Calculated properties

With r²SCAN, we obtain for P42/nmc tetragonal HfO₂, Be on 3.12% of cation sites, compensating O vacancies on 1.56% of O sites (clamped to the polar phase's (111) plane at +2% biaxial strain, in its own lowest orientation, one quasi-random Hf31BeO63 cell) (remark: the same calculation in r2SCAN+rVV10 missed its lab check; the tetragonal cell is distorted, and is tetragonal only on average) a mean static relative permittivity at constant strain of 28.4, an out-of-plane static permittivity at fixed strain, fourfold axis about 55° from the film normal of 24.3, a minimum principal static dielectric constant (clamped, constant strain) of 20.5, a middle principal static relative permittivity at fixed strain of 27.6 and a largest principal static dielectric constant at fixed strain of 37.2. With PBEsol, we obtain for HfO₂, tetragonal, S.G. P42/nmc, 6.25% of cation sites occupied by Si (clamped to the polar phase's (001) plane at 0% biaxial strain, in its own lowest orientation, one quasi-random Hf30Si2O64 cell) (remark: the same calculation in r2SCAN+rVV10 missed its lab check; the tetragonal cell is distorted, and is tetragonal only on average) a mean static relative permittivity at constant strain of 29.1, a strain-clamped static relative permittivity normal to the film, fourfold axis perpendicular to the film normal of 33.7, a minimum principal static dielectric constant (clamped, constant strain) of 19.5, a middle principal static relative permittivity at fixed strain of 31.3 and a largest principal static dielectric constant at fixed strain of 36.6. With PBEsol, we obtain for Mg-substituted polar orthorhombic ZrO₂ with Mg on 9.38% of cation sites and 4.69% of the O sites vacant to compensate it (stress-free, one quasi-random Zr29Mg3O61 cell) (remark: a more distorted form of the stress-free polar phase is lower) a mean static relative permittivity at constant strain of 28.5, a clamped static relative permittivity along a (long axis) of 22.4, a static dielectric constant along b at fixed strain of 27.2 and a static dielectric constant along the polar c axis at fixed strain of 35.9. With LDA, we obtain for P42/nmc tetragonal Hf₀.₅Zr₀.₅O₂, Ca on 3.12% of cation sites, compensating O vacancies on 1.56% of O sites (clamped to the polar phase's (001) plane at -2% biaxial strain, in its own lowest orientation, one quasi-random Zr16Hf15CaO63 cell) (remark: the same calculation in r2SCAN+rVV10 missed its lab check) a mean static relative permittivity at constant strain of 41.8, an out-of-plane static dielectric constant at fixed strain, with the fourfold axis along the film normal of 20.3, a minimum principal static dielectric constant (clamped, constant strain) of 20.2, a middle principal static relative permittivity at fixed strain of 45.1 and a largest principal static dielectric constant at fixed strain of 60.0. Calculations on P21/c-phase HfO₂ with 12.5% of the cation sites taken by Y and 6.25% of the anion sites taken by F (stress-free, one quasi-random Hf28Y4O60F4 cell) with LDA yield a mean static relative permittivity at constant strain of 16.6, a minimum principal static dielectric constant (clamped, constant strain) of 14.1, a middle principal static relative permittivity at fixed strain of 17.3 and a largest principal static dielectric constant at fixed strain of 18.3. Calculations on Sc-doped monoclinic HfO₂ (P21/c) with Sc on 6.25% of cation sites and charge-compensating vacancies on 1.56% of O sites (clamped to the polar phase's (001) plane at 0% biaxial strain, in its own lowest orientation, one quasi-random Hf30Sc2O63 cell) with r2SCAN+rVV10 (remark: not checked against measurements) yield a mean static relative permittivity at constant strain of 17.1, a static permittivity normal to the film at fixed strain, with its long axis along the film's normal and its twofold axis in the film's plane of 14.7, a mean optical dielectric constant of 4.57, a minimum principal static dielectric constant (clamped, constant strain) of 14.3, a middle principal static relative permittivity at fixed strain of 18.2 and a largest principal static dielectric constant at fixed strain of 18.7. With PBEsol, we obtain for Ba-doped SrTiO₃ perovskite (4 Ba replacing Sr per 8 f.u.) (one quasi-random cell, (001) film at -1% biaxial strain, space group P42mc, pseudocubic axes a ≤ b, single domain at 0 K and fixed strain) (remark: the same calculation in r2SCAN+rVV10 missed its lab check; for one orientation of the dopants; the cell is polar, so this may be a frozen ferroelectric's response; omits the quantum motion that keeps real SrTiO3 non-polar) a directionally averaged static relative permittivity ε_r of 345, a static dielectric constant perpendicular to the film of 40.5, a zero-frequency relative permittivity along a of 498, a b-axis static dielectric constant of 498 and a static dielectric tensor component ε_cc of 40.5. Calculations on t-phase HfO₂ (space group P42/nmc) with 6.25 cation% La and 6.25 cation% Ta (clamped to the polar phase's (001) plane at 0% biaxial strain, in its own lowest orientation, one quasi-random Hf28La2Ta2O64 cell) with r2SCAN+rVV10 (remark: this method missed its lab check; the tetragonal cell is distorted, and is tetragonal only on average) yield a mean static relative permittivity at constant strain of 30.3, a strain-clamped static relative permittivity normal to the film, fourfold axis perpendicular to the film normal of 36.6, a minimum principal static dielectric constant (clamped, constant strain) of 18.5, a middle principal static relative permittivity at fixed strain of 34.3 and a largest principal static dielectric constant at fixed strain of 38.2. Calculations on TiO₂ (rutile) ((111) film at +2% biaxial strain, space group C2/c, the ideal rutile cell's axes a ≤ b, single domain at 0 K and fixed strain) with LDA (remark: the same calculation in r2SCAN+rVV10 missed its lab check; functionals give different space groups; undoped rutile TiO2 comes out much too soft) yield a directionally averaged static relative permittivity ε_r of 431, a static dielectric constant perpendicular to the film of 273, a zero-frequency relative permittivity along a of 272, a b-axis static dielectric constant of 272 and a static dielectric tensor component ε_cc of 750. With r2SCAN+rVV10, we obtain for Hf₀.₅Zr₀.₅O₂ in the polar orthorhombic Pca2_1 structure with La replacing 6.25% of the cations and O vacancies on 1.56% (compensating) and 1.56% (uncompensated) of the O sites (stress-free, one quasi-random Hf15Zr15La2O62 cell) (remark: not checked against measurements; the gap is narrow, which makes responses unsure) a mean static relative permittivity at constant strain of 24.3, a mean optical dielectric constant of 5.37, a clamped static relative permittivity along a (long axis) of 21.1, a static dielectric constant along b at fixed strain of 25.6 and a static dielectric constant along the polar c axis at fixed strain of 26.3. With HSE06, we obtain for polar orthorhombic ZrO₂ (space group Pca2_1) with compensating V_O on 3.12% of O sites and Sr on 6.25% of cation sites, the dopants filling adjacent cation planes normal to the b axis in turn (stress-free, Zr30Sr2O62 cell) a mean static relative permittivity at constant strain of 25.8, a clamped static relative permittivity along a (long axis) of 23.8, a static dielectric constant along b at fixed strain of 26.0 and a static dielectric constant along the polar c axis at fixed strain of 27.7. Calculations on t-ZrO₂ (space group P42/nmc) co-doped with 6.25% Gd and 3.12% Ti on cation sites plus 1.56% compensating V_O per O site (stress-free, one quasi-random Zr29Gd2TiO63 cell) with PBEsol (remark: the same calculation in r2SCAN+rVV10 missed its lab check) yield a mean static relative permittivity at constant strain of 40.6, a minimum principal static dielectric constant (clamped, constant strain) of 23.5, a middle principal static relative permittivity at fixed strain of 45.1 and a largest principal static dielectric constant at fixed strain of 53.2.